Simulation summary

[PW6B95-D3(BJ)//ωB97X-D3(BJ)] Al(CH3)2Cl···SiH2 reactant complex on the gas-phase insertion pathway to Al(SiH2CH3)(CH3)Cl, singlet (remark: not checked against measurements): ΔH_298 with respect to the isolated reactants = -130.7 kJ/mol